Calculated properties

Q: What does GGA-PBEsol give for As on the Te site (As_Te) (site 1 of 4) in MgBeCd2Te4 (P1, no. 1) (site fraction 1/16)?
A: The substitutional energy is 1.47 eV.

Task: estimate the MVS result for N substituting for O in H3OBr (R3m) (1 in 9).
Answer: net spin magnetic moment per cell 1.004 μ_B

Task: estimate the GGA-PBEsol result for the (100) surface of BaCaCdPAs (Cmc21) (6.5 Å film).
Answer: γ_surf 0.93 J m⁻²

Q: What does HSE give for laurionite-type HPbOI(010) (t_film = 8.3 Å)?
A: The electron affinity χ is 2.09 eV.

Q: What does DD-r2SCANH give for vanadium on the Sn site in Ba2TiSnO6 (Fm-3m, no. 225) (site fraction 1/4) (remark: doubtful)?
A: The calculated widest DOS gap near the Fermi level EF is 3.169 eV.

Task: estimate the N12 result for Sr3PdCu(100) (P2_1/m, no. 11) (t_film = 14.1 Å).
Answer: work function Φ 2.83 eV

Task: estimate the rVV10 result for Ag6Cu3Al5Sn (Fmm2, no. 42).
Answer: formation enthalpy 0.10 eV/atom

Task: estimate the r²SCAN result for As on the Ni site (As_Ni) in ilmenite NiTiO3 (R-3, no. 148) (site fraction 1/8) (remark: not the ground state).
Answer: lattice parameter along the a axis 5.058 Å, length of lattice vector c 13.88 Å, mean dopant–neighbour distance over the 6 closest atoms 2.126 Å and ΔV_atom/V_atom 2.500 %

Task: estimate the AM05 result for Nb5S4(101) (I4/m, no. 87) (t_film = 9.3 Å).
Answer: density of electronic states g(E) within roughly 0.2 eV on either side of the Fermi level 0.663 states/eV per atom

Task: estimate the r²SCAN result for Ca3STe2 (P6_3/mmc, no. 194).
Answer: formation enthalpy -2.01 eV/atom

Experiment gives LaFeO3 (Pnma) an ordered moment of 4.6 μB (for Fe).
Q: What does HSE give for rhombohedral LaFeO3 (R-3c)?
A: The largest atomic spin magnetic moment is 4.250 μ_B.

Task: estimate the HSE result for CsKPdH6 (F-43m, no. 216).
Answer: calculated Eg 4.48 eV

Q: What does r²SCAN give for CdHgS2 (R-3m)?
A: The lattice parameter along the a axis is 4.107 Å, the length of lattice vector c is 21.79 Å, the ρ is 5.902 g/cm³, the mean nearest-neighbour (NN) spacing is 2.415 Å and the minimum distance between any two atoms is 2.316 Å.

Task: estimate the MGGAC result for D03 Fe3Ge(110) (t_film = 6.0 Å).
Answer: work function Φ 4.67 eV

Q: What does LDA give for Se on the Sb site (Se_Sb) (site 1 of 5) in InGa5AsSb5 (P3m1, no. 156) (site fraction 1/20) (remark: doubtful: it includes the strain energy of another functional's geometry)?
A: The substitutional energy is -0.19 eV.

Task: estimate the PBEsol+U result for CsTlZn2Sb2(11-20) (P-3m1, no. 164) (t_film = 11.3 Å).
Answer: electron affinity χ 3.07 eV

Task: estimate the r2SCAN+D3(BJ) result for the (10-10) surface of In5AlAs6 (P31m) (12.7 Å film).
Answer: ionization energy 5.21 eV

Q: What does r2SCAN+rVV10 give for Bi on the Mn site (Bi_Mn) in TlCuMnSe2 (I-4m2, no. 119) (site fraction 1/5) (remark: not the ground state)?
A: The net spin magnetic moment per cell is 19 μ_B and the largest atomic spin magnetic moment is 4.279 μ_B.

Task: estimate the MACE-MPA-0 (machine-learned potential) result for ordered Fe2CoSi0.75Ge0.25 (P-43m, no. 215).
Answer: formation enthalpy -0.28 eV/atom

Task: estimate the GGA-PBEsol result for O on the N site (O_N) (next to 6 Ti) in Ti5Hf2C2N5 (P-1, no. 2) (site fraction 1/10).
Answer: density of electronic states g(E) within roughly 0.4 eV on either side of the Fermi level 0.338 states/eV per atom

Q: What does PET-OMat-S+D3(BJ) (machine-learned potential) give for Ge on the As site (Ge_As) (site 1 of 5) in Ga3Al4P2As5 (R3m, no. 160) (site fraction 1/15)?
A: The substitutional energy is 1.07 eV.

Task: estimate the LDA result for TiMo7 (P4/mmm, no. 123).
Answer: density of electronic states g(E) within roughly 0.4 eV on either side of the Fermi level 0.571 states/eV per atom

Q: What does HSE give for the (100) surface of BaScSn (P4/nmm) (7.4 Å film)?
A: The calculated Eg is 0.00 eV.

Q: What does LDA give for a sheet of NbMn2S6 (C2/m, no. 12) (2 monolayers)?
A: The magnetization M is 0.56 μB/atom.

Task: estimate the HSE result for P on the N site (P_N) in Sr3MnN3 (P6_3/m, no. 176) (site fraction 1/12) (remark: doubtful: it includes the strain energy of another functional's geometry).
Answer: substitutional energy 0.20 eV

Task: estimate the r2SCAN+D4+SOC result for ordered Mg0.5Cd0.5Te(010) (C2/m, no. 12) (t_film = 6.3 Å) (remark: doubtful).
Answer: density of electronic states g(E) within roughly 0.2 eV on either side of the Fermi level 0.227 states/eV per atom

Q: What does r²SCAN give for Nb2WMo4 (Fmm2, no. 42)?
A: The lattice parameter along the a axis is 3.186 Å, the cell length b is 4.521 Å, the length of lattice vector c is 31.60 Å, the ρ is 11.00 g/cm³, the mean nearest-neighbour (NN) spacing is 2.734 Å and the minimum distance between any two atoms is 2.705 Å.

Q: What does BEEF-vdW give for ordered BaAgCuSe0.5S1.5 (Cm, no. 8) (remark: doubtful)?
A: The conduction-band effective mass is 0.77 m₀.

Q: What does vdW-DF3-opt2 give for MgPd3Au3 (P6_3/m, no. 176) (remark: doubtful: it includes the strain energy of another functional's geometry)?
A: The formation enthalpy is -0.32 eV/atom.

Q: What does HSE give for the (11-20) surface of K4MgCdSn2 (P-6m2) (7.8 Å film)?
A: The electron affinity χ is 2.63 eV.

Q: What does HSE give for TiNiCu4Al2 (Pmmm, no. 47) (+1% biaxial strain in the (010) plane, {100} in the parent tetragonal cell)?
A: The density of electronic states g(E) within roughly 0.4 eV on either side of the Fermi level is 0.409 states/eV per atom.

Q: What does r²SCAN give for Sb on the B site (Sb_B) in AgBC4N4 (P-43m, no. 215) (site fraction 1/4)?
A: The substitutional energy is 3.75 eV.